formula  symmetry  case  functional  remark  result  experiment
Gd16Ga8O35  P1  -  HSE  -  calculated minimum vertical gap between the valence and conduction bands 3.44 eV; calculated band gap with SOC 3.33 eV  -
monoclinic In17NbSb6S36  No. 6  -  HSEsol  -  calculated band gap 0.80 eV  -
orthorhombic Cs3TiS3  No. 64  -  r²SCAN  -  shear modulus 6 GPa; Young's modulus E 17 GPa  -
orthorhombic yttrium(III) carbonate  No. 38  -  r²SCAN  -  cell volume per atom 13.2 Å³ per atom  -
MnFe6Co4Al  Pmm2  (001) surface  PET-MAD, on structures that it relaxed and DFT didn't  on the second side of (001), O next to Al and Mn, H to Mn  H2O dissociation final-state energy E_FS (adjacent fragments, ML potential energies and geometries) -1.99 eV  -
hexagonal molybdenum(VI) oxide(10-10) slab  No. 176  -  r2SCAN+U  -  VBM depth below vacuum 8.37 eV  MoO3 (Pnma): ionisation energy = 9.5 eV
Na3CaTi4Si8O24  P2  -  r²SCAN  -  maximum on-site magnetic moment 1.02 μ_B; saturation magnetisation μ_0M_s 0.00 T; FM stabilisation energy against the most favourable competing order -5 meV per magnetic atom  -
orthorhombic CaCu2  No. 74  -  r²SCAN  -  density ρ 5.09 g/cc; E_coh 3.38 eV atom⁻¹; density of states at the Fermi level 0.364 per eV per atom  -
tetragonal Pt5Ge4  No. 87  -  GGA-PBEsol  -  B_0 124 GPa  -
trigonal Sc2AuB3(0001) slab  No. 164  -  r²SCAN  -  WF 3.91 eV  -
Si2As2H7  P-1  -  DD-RSH-CAM with spin-orbit coupling  -  calculated band gap 4.75 eV  -
rhombohedral Ca4Al2Sb2Se3  No. 166  -  r2SCANh  -  calculated minimum vertical gap between the valence and conduction bands 2.42 eV; calculated band gap with SOC 1.24 eV; density ρ 3.86 g/cc; decomposition energy ΔE_d (compound minus competing phases) 25 meV per atom  -
tetragonal Mg14GeTe16  No. 121  interstitial Ag (Ag(i))  r2SCAN+rVV10  in a cell of 31 atoms  Ag binding energy (one added atom) 0.76 eV; ΔV_rel(Ag_i) 23.4 Å^3  -
monoclinic Sr8SiBi2Te3  No. 5  neutral Te-site vacancy (V(Te)), Te-rich  r2SCAN+rVV10  -  energy of formation 4.52 eV  -
hexagonal SnNbS2  No. 194  -  r2SCAN+rVV10  -  B_0 82 GPa  -
tetragonal KBa2O(PO4)  No. 140  -  r²SCAN  -  density ρ 4.68 g/cc; decomposition energy ΔE_d (compound minus competing phases) 45 meV per atom; E_coh 5.32 eV atom⁻¹  -